## hydrogen-free a-SiOC containing 9 at.% carbon (Si42C10O64 cell), reaction Si-C + HCl → Si-Cl + H-C of one molecule with one Si-C bond, r(Si–C) = 1.88 Å, one bond chosen for a low product energy, attacked SiO_3C_1, leaving CSi_4, angles to the bond 108°, 110°, 128°
transition-state theory on r²SCAN+rVV10 results
remark: not checked against measurements; the glass is a bond-switching model; other bonds change too; the highest of 2 saddles; no tunnelling or back reaction
log10 of the prefactor in s⁻¹ (including the zero-point term, 25 °C): 12.5
log10 of the rate constant in s⁻¹ (once the molecule is beside the bond, 400 °C): -12.6
log10 of the rate per bond in s⁻¹ (in equilibrium with the gas at 1 bar, 400 °C): -15.9
log10 of the prefactor in s⁻¹ (including the zero-point term, 400 °C): 11.8
log10 of the rate constant in s⁻¹ (once the molecule is beside the bond, 900 °C): -2.4
log10 of the rate per bond in s⁻¹ (in equilibrium with the gas at 1 bar, 900 °C): -6.7

## Si40O40N18C10H14 model of amorphous SiOCN with 11 at.% hydrogen, reaction Si-O + H2S → Si-SH + H-O of one molecule with one Si-O bond, single reaction site picked for a low TS: breaking bond 1.63 Å, first shell of attacked Si 4 O, first shell of leaving O 2 Si, angle at leaving atom 156°
transition-state theory on r²SCAN+rVV10 results
remark: not checked against measurements; the glass is a bond-switching model; no tunnelling or back reaction
log10 of the prefactor in s⁻¹ (including the zero-point term, 900 °C): 10.2

## a-InGaZnO4, reaction Zn-O + NH3 → Zn-NH2 + H-O of one molecule with one Zn-O bond, at one 1.97 Å bond picked for a low transition state, with the attacked Zn bonded to 5 O, and the leaving O to 2 Zn, 1 Ga and 1 In at angles of 91°, 104° and 148° to the bond
transition-state theory on r²SCAN+rVV10 results
remark: not checked against measurements; a learned potential made the glass; other bonds change too; includes the molecule's move from another atom, where it may react more easily; the attacked bond doesn't fully break; a higher saddle may lie on the way; no tunnelling or back reaction
log10 of the prefactor in s⁻¹ (including the zero-point term, 25 °C): 13.9
log10 of the prefactor in s⁻¹ (including the zero-point term, 400 °C): 13.7
log10 of the prefactor in s⁻¹ (including the zero-point term, 900 °C): 13.6

## SiOₓ glass (x = 1.5, simulated as Si44O66), reaction Si-Si + HCl → Si-Cl + H-Si of one molecule with one Si-Si bond, at one representative 2.37 Å bond, attacked Si coordinated to 3 O and 1 Si, leaving Si coordinated to 2 O and 2 Si at 99°, 109° and 117° to that bond
transition-state theory on r²SCAN+rVV10 results
remark: not checked against measurements; the glass is a bond-switching model; other bonds change too; no tunnelling or back reaction
log10 of the prefactor in s⁻¹ (including the zero-point term, 900 °C): 12.9